Calculated properties

When ordered InGaTe2.5Se0.5 (No. 8) is calculated with PBEsol+D3(BJ) (remark: doubtful: it includes the strain energy of another functional's geometry), the energy of mixing from InGaSe3 and InGaTe3 in the Cmc21 structure is 15.72 meV/atom. We ran PBEsol+D3 on ordered InGaTe0.5Se2.5 (No. 8) (remark: doubtful: it includes the strain energy of another functional's geometry) and found that its energy of mixing from InGaSe3 and InGaTe3 in the Cmc21 structure is 3.170 meV/atom.